Calculated properties

crystal	symmetry	system	functional	calculated energy band gap [eV]
In2Ga5PSb6	R3m	+2.4% uniaxial strain along [0001]	r2SCAN	0.00